DFT results

Y2Au4Zn3In (P-4m2) by r2SCAN => product of resistivity and electron mean free path along the least favourable axis 18.9 ×10⁻¹⁶ Ω m²
CeZn<sub>2</sub>Al<sub>2</sub> (I4/mmm) by r2SCAN => product of resistivity and electron mean free path along the least favourable axis 25.8 ×10⁻¹⁶ Ω m²